compound & space group & system & theory & energy relative to the ordered Pmmm structure [meV/atom] \\
\hline
Sc2In3AlN6 & Fmmm & Fmmm ordering, 50% unlike pairs & GGA-PBE & -6.022 \\